Simulation summary

Within DFT (PBE), trigonal Al<sub>2</sub>LuO<sub>6</sub>Y in P-3m1 is found to have a ΔH<sub>f</sub> of -3.30 eV per atom.
hexagonal As<sub>2</sub>Be<sub>3</sub>InP in P-6m2 was studied in MACE-MPA-0 (machine-learned potential), where its ΔH<sub>f</sub> equals -0.05 eV per atom.
orthorhombic HfO<sub>6</sub>Sn<sub>2</sub>Zr in Pmm2 was studied in DFT (r2SCAN), where its ΔH<sub>f</sub> equals -2.68 eV per atom.
monoclinic CoFO<sub>3</sub>Se in P2<sub>1</sub>/c was studied in PBE+U, where its ΔH<sub>f</sub> equals -1.46 eV per atom.
VWSi4 in F222 was studied in SCAN (remark: doubtful: it includes the strain energy of another functional's geometry), where its ΔH<sub>f</sub> equals -0.28 eV per atom.
Within DFT-LDA, trigonal AlCu<sub>2</sub>GaO<sub>4</sub> in P-3m1 is found to have a ΔH<sub>f</sub> of -1.95 eV per atom.
Within DFT (PBEsol), tetragonal AsClN<sub>2</sub>Zr in I-4m2 is found to have a ΔH<sub>f</sub> of -0.36 eV per atom.
Zr2NbN3 in P-3m1 was studied in SevenNet-l3i5 (machine-learned potential), where its ΔH<sub>f</sub> equals -1.45 eV per atom.
Within PET-OMAD-S (machine-learned potential), ZrSiC2 in P63mc is found to have a ΔH<sub>f</sub> of 0.01 eV per atom.
orthorhombic Ge<sub>2</sub>NbS<sub>8</sub>Zr in Immm was studied in MACE-MPA-0 (machine-learned potential), where its ΔH<sub>f</sub> equals -0.57 eV per atom.
tetragonal HfSe<sub>8</sub>Zr<sub>3</sub> in I-42m was studied in DFT (PBE), where its ΔH<sub>f</sub> equals -1.12 eV per atom.
Within DFT (PBE), HfNiGe2 in Pmn21 (remark: doubtful: it includes the strain energy of another functional's geometry) is found to have a ΔH<sub>f</sub> of -0.33 eV per atom.
Within DFT (r2SCAN), tetragonal Al<sub>2</sub>Ba<sub>3</sub>C<sub>2</sub>Hf<sub>3</sub> in P-4m2 (remark: doubtful: it includes the strain energy of another functional's geometry) is found to have a ΔH<sub>f</sub> of 0.22 eV per atom.
Within DFT (PBE), InAl2P3 in P3m1 is found to have a ΔH<sub>f</sub> of -0.49 eV per atom.
Within DFT-LDA, PbSnSSe in Pmm2 (remark: doubtful) is found to have a ΔH<sub>f</sub> of -0.49 eV per atom.
Within DFT (PBEsol), hexagonal BiHg<sub>2</sub>K<sub>2</sub>Sb in P-6m2 is found to have a ΔH<sub>f</sub> of -0.33 eV per atom.